Calculated properties

Crystal	Space group	Case	Functional	Ionization potential [eV]
Sr$_5$BaO$_6$(131) surface	C2/m, No. 12	Sr5BaO6 termination above Sr5BaO6, from the bulk band edges	r2SCAN meta-GGA	3.79